Calculated properties

formula, space group, system, method, remark, result
monoclinic Zn3SiGe2P6, "C2, #5", -, hybrid DFT (HSE06), -, hole effective mass (harmonic mean over directions) 0.252 m_e; Hill-averaged shear modulus G_H 54.85 GPa; VRH Young's modulus 135.9 GPa; mixing energy relative to ZnGeP2 and ZnSiP2 in the P-4m2 structure -0.553 meV per atom; Poisson's ratio (Hill) 0.238; polycrystalline longitudinal sound velocity 6.402 km s⁻¹
cubic V6PtGa, "Pm-3, #200", "neutral Pt vacancy defect, 32-atom cell, μ_i = μ_i(pure element)", hybrid DFT (HSE06), doubtful: it includes the strain energy of another functional's geometry, E_form 5.97 eV
monoclinic Cr5S8, "C2/m, #12", "neutral N at an interstitial site, 26-atom simulation cell", DFT (r2SCAN), not the ground state, highest spin moment of any atom 2.918 μ_B
hexagonal ScSe, "P-6m2, #187", "S replacing Se, on 1 of 18 sublattice sites", HSEsol, -, electronic DOS in a window of about ±0.4 eV centered on the Fermi energy 0.879 states/eV per atom
trigonal NaTl2CrCl6(11-20), "P-3m1, #164", film thickness 10.3 Å, DFT (r2SCAN), -, highest spin moment of any atom 2.821 μ_B
trigonal ordered Cs0.5Na0.5CdSb, "P-3m1, #164", -, MACE-MPA-0 (machine-learned potential), -, elastic stiffness coefficient c44 12.18 GPa; Poisson's ratio (Hill) 0.280; polycrystalline longitudinal sound velocity 2.780 km s⁻¹; isotropic aggregate V_S 1.537 km s⁻¹; Θ_D (elastic) 158.2 K
orthorhombic SrCaMnSe3, "Cmcm, #63", "Ag replacing Mn, on 1 of 6 sublattice sites", r2SCAN+rVV10, not the ground state, cell spin magnetic moment 24 μ_B; highest spin moment of any atom 4.271 μ_B
SnZnSeTe, -, "neutral Zn vacancy defect in a sheet, 36-atom cell, μ_i = μ_i(pure element)", PET-OMAD-S (machine-learned potential), -, E_form 1.23 eV
cubic ordered Mg0.5Zn0.5Ag, "Fm-3m, #225", -, BLYP, doubtful: it includes the strain energy of another functional's geometry, enthalpy of formation -0.13 eV atom⁻¹
rhombohedral CdCr2SnO6, "R3, #146", -, AK13, -, highest spin moment of any atom 2.976 μ_B
Sc5HfN4, -, "(100) thin film, ~13 Å thick, indexed on the ordered crystal's axes", DFT-PBEsol, -, calculated band gap 0.00 eV
trigonal Sc3Zn2Ga, "P-3m1, #164", "Zr replacing Sc (8-fold site), on 1 of 18 sublattice sites", DFT (r2SCAN), -, ΔE_sub 0.27 eV